Within HSE06 hybrid DFT, Nb2VMn3 (P4/mmm) is found to have a density of states within about 0.4 eV of the Fermi level of 0.244 states/eV per atom. MnRu2Al (R-3m) was studied in PBEsol+SOC, where its density of states within about 0.4 eV of the Fermi level equals 0.459 states/eV per atom, its largest spin moment on one atom equals 2.444 μB and its largest orbital moment on one atom, in size equals 0.021 μB. VCrTi2Ta2C6 (C2) was studied in PBEsol+SOC, where its density of states within about 0.4 eV of the Fermi level equals 0.452 states/eV per atom, its largest spin moment on one atom equals 1.492 μB and its largest orbital moment on one atom, in size equals 0.005 μB. Within r2SCAN+SOC, SnPbGe7Si (Cm) is found to have a density of states within about 0.4 eV of the Fermi level of 0.059 states/eV per atom. Pd4Cu2InSn (Cmmm) was studied in GGA-PBEsol, where its density of states within about 0.4 eV of the Fermi level equals 0.311 states/eV per atom, its shear modulus (Hill average) equals 54.38 GPa, its Young's modulus (Hill average) equals 147.1 GPa, its highest zone-centre vibration of the computed cell equals 218.4 cm⁻¹, its energy of mixing from Pd2CuIn and Pd2CuSn in the I4/mmm structure equals -5.464 meV/atom and its Poisson's ratio (Hill average) equals 0.353. AlPt (Pmma) (on the lattice of CoPt) was studied in WC, where its density of states within about 0.4 eV of the Fermi level equals 0.272 states/eV per atom. SrCa3Ag6Ge2 (R3m) was studied in r2SCAN+SOC, where its density of states within about 0.4 eV of the Fermi level equals 0.421 states/eV per atom. Ta6CN5 (P-6m2) was studied in vdW-DF-cx, where its density of states within about 0.4 eV of the Fermi level equals 0.275 states/eV per atom. Within r2SCAN+D3(BJ), YZr4O9 (P1) (at 10 GPa) is found to have a density of states within about 0.4 eV of the Fermi level of 0.276 states/eV per atom. Au6LiAg (Cmmm) was studied in WC, where its density of states within about 0.4 eV of the Fermi level equals 0.277 states/eV per atom. Within HSE06 hybrid DFT, Sr2Ir2ZnCd3 (Pm) is found to have a density of states within about 0.4 eV of the Fermi level of 0.408 states/eV per atom and an energy of mixing from SrIrZn2 and SrIrCd2 in the R3m structure of 2.139 meV/atom. Within r2SCAN meta-GGA, Cu2HgSnSe2Te2 (Fmm2) is found to have a density of states within about 0.4 eV of the Fermi level of 0.156 states/eV per atom and a highest zone-centre vibration of the computed cell of 208.0 cm⁻¹. Within GGA-PBEsol, Ni9CdIn2 (P-3m1) is found to have a density of states within about 0.4 eV of the Fermi level of 1.190 states/eV per atom, a spin polarisation near the Fermi level of -35.06 %, a shear modulus (Hill average) of 70.74 GPa, a Young's modulus (Hill average) of 187.3 GPa, an elastic constant C11 of 296.0 GPa and an elastic constant C12 of 128.8 GPa. Within DFT-LDA, TiMoCN (P31m) is found to have a density of states within about 0.4 eV of the Fermi level of 0.464 states/eV per atom. Ga4Al2N4SbP (Cm) was studied in HSE06 hybrid DFT, where its density of states within about 0.4 eV of the Fermi level equals 0.043 states/eV per atom. Pb2GeSn (R-3m) was studied in rev-vdW-DF2, where its density of states within about 0.4 eV of the Fermi level equals 0.248 states/eV per atom.